Computed values

Crystal  System  Functional  Remark  Fermi-contact hyperfine coupling a for silicon-29 [MHz]  Axial spin-dipolar term b of the ²⁹Si A-tensor (A∥ = a<sub>iso</sub> + 2b) [MHz]
Si  Bi<sub>Si</sub>-Se<sub>Si</sub> pair, charge 0, spin 1/2, about C3v symmetry, nucleus: Si with 4 Si at 2.35 to 2.36 Å, 3.85 Å from the atom with the most spin, mean of 3 alike  r2SCAN on HSE06 geometries  probably depends on the cell's size; the isotropic part lacks core polarization  -12.8  -0.88
4H-CSi  Si<sub>C</sub>-O<sub>i</sub> pair, 4H polytype, charge +1, spin 1/2, on the quasi-cubic site of C, about C1 symmetry, nucleus: Si with 1 O at 1.65 Å and 3 C at 1.85 to 1.86 Å, 2.79 Å from the atom with the most spin  HSE06  this charge is never the stable one; the isotropic part lacks core polarization  -47.1  -5.51